Task: estimate the PBEsol result for ZrB2 (P6/mmm, #191) (AlB2-type crystal, [-1-123] shear loading on (11-22), cell otherwise free to relax).
Answer: true shear stress at a shear strain of 42% 40.8 GPa

Task: estimate the r2SCAN result for Rh (Fm-3m, #225) (pure shear stress on the (111) plane in the [11-2] direction).
Answer: true shear stress at a shear strain of 1.4% 1.99 GPa, true shear stress at a shear strain of 3.5% 4.77 GPa, true shear stress at a shear strain of 7% 8.68 GPa, true shear stress at a shear strain of 10.5% 11.4 GPa, true shear stress at a shear strain of 12.2% 12.1 GPa and true shear stress at a shear strain of 14% 12.4 GPa

Task: estimate the r2SCAN result for an ordered alloy with phosphorus at a site fraction x = 1/8 on the nitrogen sublattice of AlN (P63mc, #186) (wurtzite, charge-neutral Al8N7P supercell, space group P3m1, (10-10)[-12-10] shear, other stress components relaxed).
Answer: true shear stress at a shear strain of 21% 13.6 GPa

Task: estimate the RPBE result for TiN (Fm-3m) (in shear on (110) along [001], other stresses relaxed).
Answer: true shear stress at a shear strain of 21% 34.7 GPa, true shear stress at a shear strain of 24.5% 40.5 GPa and true shear stress at a shear strain of 28% 45.9 GPa

Q: What does PBEsol give for Ta (Im-3m, #229) (pure shear stress on the (112) plane in the [11-1] direction)?
A: The true shear stress at a shear strain of 14% is 6.28 GPa, the true shear stress at a shear strain of 17.5% is 8.30 GPa, the true shear stress at a shear strain of 21% is 10.2 GPa, the true shear stress at a shear strain of 24.5% is 11.4 GPa, the true shear stress at a shear strain of 28% is 12.4 GPa and the true shear stress at a shear strain of 31.5% is 13.4 GPa.

Q: What does r2SCAN give for Al2O3 (R-3c, #167) (corundum phase, relaxed shear deformation on the (01-12) plane in the [0-111] direction)?
A: The true shear stress at a shear strain of 18.4% is 31.1 GPa, the true shear stress at a shear strain of 18.8% is 30.7 GPa, the true shear stress at a shear strain of 19.2% is 19.1 GPa and the true shear stress at a shear strain of 21% is 13.4 GPa.

Task: estimate the PBEsol result for SiO2 (P3121, #152) (trigonal α-quartz lattice, (0001)[-12-10] shear loading, other strains unconstrained) (remark: the structure may change to another form before the highest stress; the indices depend on the axes' setting, which may be turned 180° about c from the usual one; past the first instability in r2SCAN).
Answer: true shear stress at a shear strain of 18.4% 9.23 GPa, true shear stress at a shear strain of 18.8% 9.55 GPa, true shear stress at a shear strain of 19.2% 9.72 GPa, true shear stress at a shear strain of 20.1% 10.3 GPa, true shear stress at a shear strain of 21% 10.6 GPa and true shear stress at a shear strain of 23.8% 11.6 GPa

Task: estimate the PBEsol result for Ge (Fd-3m, #227) (pure shear stress on the (001) plane in the [100] direction).
Answer: true shear stress at a shear strain of 1.4% 0.82 GPa, true shear stress at a shear strain of 3.5% 2.04 GPa, true shear stress at a shear strain of 7% 4.04 GPa, true shear stress at a shear strain of 10.5% 5.66 GPa, true shear stress at a shear strain of 14% 6.90 GPa and true shear stress at a shear strain of 17.5% 7.89 GPa